DFT results

In the lab, LiBO2 (monoclinic, P21/c) shows a formation enthalpy of -1019.2 kJ/mol (298 K). r2SCAN predicts that LiBO2 (space group I-42d) has a formation energy of -2.55 eV/atom.
r2SCAN+rVV10 predicts that In3AlSb2As2 (space group C2) has a calculated band gap of 0.56 eV.
HSE06 gives Sn2GeO6 (space group P21/c) a calculated least direct gap of 3.22 eV and a calculated band gap with spin-orbit coupling of 3.21 eV.
r2SCAN gives Ti4C3Sb2 (space group P-3m1) a density of 5.74 g/cm³, an energy above competing phases of -12 meV/atom, a cohesive energy of 5.99 eV/atom and a states at Fermi level of 0.18 per eV per atom.